DFT results

crystal, symmetry, method, "calculated direct gap Eg,dir [eV]"
SnSi7, I-42m, GW (G₀W₀@PBE), 1.089